Calculated properties

## InGaAl4As6 (C222, orthorhombic)
PBEsol+D3(BJ) results
formation enthalpy: -0.30 eV per atom